MgCdZnO₃ [C2/m], neutral zinc on the cadmium site, pure-element reservoirs, 36-atom supercell by rSCAN (remark: doubtful: it includes the strain energy of another functional's geometry) → defect formation energy -0.71 eV
Sc2In2GaN5 [Immm], neutral N vacancy (next to 4 In and 2 Sc), 30-atom cell, from the pure elements by r²SCAN+SOC (remark: doubtful: it includes the strain energy of another functional's geometry) → defect formation energy 2.63 eV
V₆WSi [Pm-3], neutral vanadium-site vacancy, pure-element reservoirs, 32-atom supercell by GGA-PBEsol → defect formation energy 3.05 eV
Y₂Cu₃Zn₄Al [P-4m2], neutral interstitial aluminum, pure-element reservoirs, 40-atom supercell by SOGGA (remark: doubtful: it includes the strain energy of another functional's geometry) → defect formation energy 0.40 eV
LaNi2Al3 [P6/mmm], neutral Ni-on-Al antisite, 36-atom cell, from the pure elements by r²SCAN → defect formation energy 0.80 eV
LaAu₆ [C2/c], neutral gold-site vacancy (site 1 of 3), 28-atom cell, Au-rich growth conditions by r²SCAN → defect formation energy 0.71 eV
MgTe [R-3m], neutral He interstitial, 28-atom cell, Mg-rich by SevenNet-0 (machine-learned potential) (remark: doubtful: it includes the strain energy of another functional's geometry) → defect formation energy -0.31 eV
Ti₅Pd₃ [P4/mmm], neutral palladium-site vacancy (site 2 of 2), 32-atom cell, Ti-rich growth conditions by PET-MAD-S 1.6 (machine-learned potential) → defect formation energy 1.11 eV
ordered ZnSe₀.₇₅Te₀.₂₅ [Pmm2], neutral tellurium-site vacancy, pure-element reservoirs, 32-atom supercell by MACE-MPA-0+D3(BJ) (machine-learned potential) → defect formation energy 1.95 eV
Ca₃BPO₃ [P6₃/mmc], neutral phosphorus on the boron site, pure-element reservoirs, 48-atom supercell by GGA-PBEsol → defect formation energy 1.76 eV
Zr₄Sn₂CN [P-3m1], neutral tin on the zirconium site (next to 3 C), pure-element reservoirs, 32-atom supercell by r²SCAN → defect formation energy 4.48 eV
Sr₂AuAl₇ [P4mm], neutral interstitial gold, pure-element reservoirs, 40-atom supercell by GGA-PBEsol → defect formation energy 1.06 eV
AuAsO₃ [C2/m], neutral oxygen-site vacancy (2-fold site), pure-element reservoirs, 30-atom supercell by r²SCAN → defect formation energy 3.22 eV
Hf₃Co₂Zn₃ [P31m], neutral nitrogen interstitial, pure-element reservoirs, 24-atom supercell by MACE-MPA-0 (machine-learned potential) → defect formation energy -0.93 eV
Y2In5Sn [Pbam], neutral O interstitial, 32-atom cell, from the pure elements by r²SCAN+D3(BJ)-ATM → defect formation energy -2.40 eV
Cd₂HgS₃ [P6₃mc], neutral hydrogen interstitial, pure-element reservoirs, 36-atom supercell by GGA-PBEsol → defect formation energy 1.11 eV
WTi₈CrC₁₀ [C2/m], neutral chromium on the titanium site (site 3 of 4), pure-element reservoirs, 40-atom supercell by GGA-PBEsol → defect formation energy 2.16 eV
ZrRu₂Si₂ [I4/mmm], neutral ruthenium-site vacancy, pure-element reservoirs, 25-atom supercell by r²SCAN → defect formation energy 2.23 eV
Sc₈Ta [I4/mmm], neutral hydrogen interstitial, 27-atom cell, Ta-rich growth conditions by GGA-PBEsol → defect formation energy -0.91 eV
In2Ga5AlP8 [P3m1], neutral In vacancy (site 1 of 2), 48-atom cell, from the pure elements by DFT-LDA (remark: doubtful: it includes the strain energy of another functional's geometry) → defect formation energy 3.48 eV
CdSn₇O₈ [Pmm2], neutral oxygen-site vacancy (site 2 of 5), pure-element reservoirs, 32-atom supercell by MACE-MPA-0 (machine-learned potential) (remark: doubtful: it includes the strain energy of another functional's geometry) → defect formation energy 2.37 eV
TiTa₂VSi₈ [C2], neutral hydrogen interstitial, pure-element reservoirs, 36-atom supercell by DFT-LDA (remark: doubtful: it includes the strain energy of another functional's geometry) → defect formation energy 0.94 eV
La7Ir3 [P63mc], neutral Ir interstitial, 40-atom cell, Ir-rich by OFR2 (remark: doubtful: it includes the strain energy of another functional's geometry) → defect formation energy -0.87 eV
AgIn2Ga9 [P4/mmm], neutral Ga vacancy (site 2 of 4), 24-atom cell, from the pure elements by DFT-LDA (remark: doubtful: it includes the strain energy of another functional's geometry) → defect formation energy 0.34 eV